## ScAlPAs [Pmn21], on the lattice of InAlPAs
B3LYP results
calculated direct band gap: 2.927 eV